{"formula": "ReRh", "sg": "Pbcm, no. 57", "xc": "DFT-r2SCAN", "volume per atom [Å3/atom]": 14.1}
{"formula": "CuAlSiTe4", "sg": "Pc, no. 7", "xc": "r2SCAN+rVV10", "E_f [eV atom⁻¹]": -0.24}